formula  space group  method  remark  E$_f$ [eV/atom]
LaNiPtSn$_2$  P4/nmm  DFT (LDA)  doubtful: it includes the strain energy of another functional's geometry  -0.75
Co$_2$Pt$_5$Ni$_3$  C2/m  optB88-vdW  doubtful: it includes the strain energy of another functional's geometry  -0.06
BaSrZrTaO$_6$  P4$_2$/mmc  DFT (LDA)  doubtful: it includes the strain energy of another functional's geometry  -3.68
Sr$_2$CaNAs  P4/mmm  DFT-PBEsol  -  -1.01